Computed values

Ba3Mo2O8 in C2/c | r²SCAN | mass density: 5.45 g/cm³ | E_hull (compound itself excluded from the hull): 79 meV per atom | E_coh: 5.76 eV per atom
ScInTe3 in R3m | r²SCAN+rVV10 | mass density: 5.22 g/cm³ | E_coh: 3.58 eV per atom